Within scalar-relativistic r2SCAN, the V–Sb pair (neutral atoms, isolated) (lowest electronic state found) is found to have a highest occupied orbital eigenvalue ε_H at 2 Å of -4.86 eV, a highest occupied orbital eigenvalue ε_H at 2.2 Å of -4.97 eV and a highest occupied orbital eigenvalue ε_H at 2.4 Å of -4.82 eV.

Within r2SCAN, an In atom (bonded to 6 O at 2.07 to 2.43 Å) in amorphous phase of In-Ga-Zn-O with 10:1:1 cation stoichiometry (defect-free, quenched sample 3) (remark: such values missed their lab check, which had only other elements; a learned potential made the glass) is found to have a ¹¹⁵In quadrupole coupling C_Q (eQV_zz/h) of -199 MHz and an electric-field-gradient (EFG) asymmetry η of 0.84.

Within HSE06, a defect pair of a boron dopant on a silicon site and a fluorine dopant on an oxygen site in quartz (SiO2) [P3_221] (charge -1, spin 1/2, about C1 symmetry, nucleus: F with 1 B at 1.48 Å, part of the defect, 2.1 Å from the atom with the most spin) (remark: this charge is never the stable one; in a test radical the isotropic part was over 25% off the all-electron value) is found to have an isotropic ¹⁹F hyperfine coupling constant of 1029 MHz and an axial component b of the fluorine-19 hyperfine interaction (A∥ = a_iso + 2b) of 120 MHz.

An O atom (bonded to 1 In, 1 Ga and 1 Zn; 3.93 Å from the defect) at an O vacancy holding one H (charge -1; as H on metal; the missing O was bonded to 3 In; nearest metals In at 1.9 Å, In at 2.0 Å, In at 2.2 Å, Zn at 3.0 Å and In at 3.1 Å) in amorphous-phase InGaZnO4 was studied in LAK on r2SCAN geometries (remark: such values missed their lab check; a learned potential made the glass; it may ionize in a larger cell; metals trap two of the electrons, and in HSE06 such forms are almost never as stable as charge +1), where its ¹⁷O quadrupolar coupling constant C_Q equals 3.56 MHz.

Within HISS, an N dangling bond (back-bonded to two Si atoms) with added H near the Si3N4/Si(001) interface (3.4 Å into the amorphous Si3N4 from interface 1) (remark: one site in one model; a lower structure may be missing; not checked against measurements) is found to have a passivation energy relative to H2 molecules (negative if exothermic) with the Fermi level at Si midgap of -1.56 eV.

An O atom (neighbours Ga at 1.82 Å (which has 3 O), Zn at 1.96 Å (4 O), Zn at 2.15 Å (4 O), Zn at 2.26 Å (4 O); 2.37 Å from the defect) at an O vacancy (charge +1; the missing O was bonded to 2 Ga and 1 Zn; nearest metals Ga at 1.7 Å, Ga at 1.8 Å, Zn at 2.2 Å, Zn at 3.0 Å and Ga at 3.0 Å) in a-Ga-Zn-O (cation ratio Ga:Zn = 2:1) was studied in LAK on r2SCAN geometries (remark: not checked against measurements; a learned potential made the glass; this form is never the stable one in HSE06), where its one-third of the trace of the ¹⁷O hyperfine tensor equals -39.1 MHz, its smallest-magnitude principal value of the ¹⁷O hyperfine tensor equals -28.7 MHz, its intermediate-magnitude principal value of the ¹⁷O hyperfine tensor equals -28.9 MHz and its ¹⁷O hyperfine tensor eigenvalue of greatest magnitude equals -59.6 MHz.

SiI2 adspecies on the Si termination of CoSi2(111) was studied in rev-vdW-DF2 (remark: this method missed its lab check on binding energies), where its harmonic Gibbs free energy of adsorption at 10 Pa and 200 °C equals -1.07 eV, its harmonic Gibbs free energy of adsorption at 10 Pa and 300 °C equals -0.80 eV and its harmonic Gibbs free energy of adsorption at 10 Pa and 400 °C equals -0.53 eV.

Within HSE06, oxygen vacancy with incorporated fluorine near the interface between amorphous HfO2 and the amorphous InGaZnO4 beneath it (6.3 Å into the amorphous InGaZnO4 from interface 1) (remark: one site in one model; includes a wider rearrangement of the stack; not checked against measurements) is found to have an energy released on binding a free F atom, with the Fermi level at the conduction-band minimum of amorphous InGaZnO4 of 4.80 eV.

Within r2SCAN + Boltzmann transport, rhombohedral Ca2Pd3Ge [R-3m] (remark: this method missed its lab check) is found to have a ρ_ph along the a axis at 373 K of 22.4 micro-ohm cm, a phonon-limited electrical resistivity along c at 373 K of 11.2 micro-ohm cm and an orientationally averaged phonon-limited resistivity at 373 K of 16.8 micro-ohm cm.

Within ωB97X-D3(BJ), gaseous InCl(AsH3)⁺ (doublet, cation of: (arsine)chloroindium) is found to have a Hirshfeld partial charge on indium of 0.66 e, a Hirshfeld partial charge on chlorine of -0.16 e, a Hirshfeld charge on the arsine ligand of 0.50 e, a Hirshfeld spin population on the In atom of 0.67, a Hirshfeld spin population on the Cl atom of 0.15 and a Hirshfeld spin population on the arsine ligand of 0.18.

the gas-phase dissociation GeMe2Br⁺ → GeMeBr + CH3⁺ was studied in ωB97M-V//ωB97X-D3(BJ) (remark: not checked against measurements), where its D(0 K) equals 4.57 eV.

Hydrogen at an interstitial site in cubic W [Im-3m] (most stable site, H next to 4 W) was studied in r2SCAN, where its minimum H-W distance equals 1.84 Å and its shortest distance from H to any W site of the undistorted host lattice equals 1.77 Å.

an anti-aligned PtS2 bilayer in the AbC AcB registry (under a vertical pressure of 8 GPa, sites lettered from the bottom, anions in capitals) was studied in HSE06 on r2SCAN+rVV10 geometries (remark: not checked against measurements), where its valence band maximum with respect to the top-side vacuum level, at 0.20 of the Γ→K distance equals -5.931 eV, its layer-resolved VBM weight (layer 1, numbered bottom to top) equals 55 %, its layer-resolved VBM weight (layer 2, numbered bottom to top) equals 45 %, its CBM energy vs. the upper vacuum level (at 0.50 of Γ→M) equals -4.416 eV, its layer-projected weight of the conduction band minimum (CBM) on layer 1 from the bottom equals 39 % and its layer-projected weight of the conduction band minimum (CBM) on layer 2 from the bottom equals 61 %.

Within transition-state theory with Eckart tunneling on CCSD(T)//ωB97X-D3(BJ), the protolytic elimination of HCl from SiHCl3 + HCOOH to form SiHCl2OCHO in the gas phase (remark: the same calculation in ωB97M-V missed its lab check on rates) is found to have a log10 of the high-pressure-limit rate constant (cm³ molecule⁻¹ s⁻¹) at 100 °C of -25.4, a log10 of the high-pressure-limit rate constant (cm³ molecule⁻¹ s⁻¹) at 200 °C of -23.2, a log10 of the high-pressure-limit rate constant (cm³ molecule⁻¹ s⁻¹) at 300 °C of -21.7 and a log10 of the high-pressure-limit rate constant (cm³ molecule⁻¹ s⁻¹) at 400 °C of -20.6.

Within PBE0-D3(BJ)//ωB97X-D3(BJ), the CO⁺ + OH⁻ channel in the electron-impact ion-pair dissociation of gas-phase HOCO (parent molecule: hydroxyformyl radical) (remark: not checked against measurements) is found to have a thermodynamic energy threshold E_thr at 0 K of 13.79 eV.

Within transition-state theory on r2SCAN+rVV10, tricarbonyl(1,3-cyclohexadiene)ruthenium adsorbed on a full inhibitor layer of butanal (bound by butanal → C4H7O* + ½ H2; 5.6 per nm²) on clean TiN(100) (1.78 nm² cell) (remark: not checked against measurements; its electronic state is in doubt; with estimated vibrations) is found to have an activation energy for molecular desorption from the Arrhenius equation at 250 °C of 0.54 eV, a base-10 logarithm of the Arrhenius A factor for non-dissociative desorption in s⁻¹ at 250 °C of 18.1, a lg(k_des/s⁻¹), molecular desorption, T = 150 °C of 11.7 and a lg(k_des/s⁻¹), molecular desorption, T = 250 °C of 12.9.